compound; space group; system; method; result
(1 1 1)-oriented CuNiSc2 surface; Amm2; no spin; r2SCAN meta-GGA; E_surf 1.42 J m⁻²
MnW6Nb2; P-3m1; double counting: fixed, bands: r2scan, kelvin: 600; r2SCAN+DMFT at 600 K with a fixed double counting; spectral weight on magnetic ions normalised to the total at the poorer edge of the DMFT energy gap, assigned 0 if there is no gap or a broad band sets it 0.00 %
Ti7Mn8ZnH2; Cmmm; -; r2SCAN meta-GGA; "modulus of elasticity in shear 40 GPa; tensile modulus 102 GPa"
Ga7Ni12GeAs4; P1; -; r2SCAN meta-GGA; "crystal density 8.13 g cm⁻³; energy above the convex hull of competing phases 32 meV per atom; atomisation energy per atom 4.13 eV/atom; electronic density of states at the Fermi level N(EF) 0.29 per eV per atom"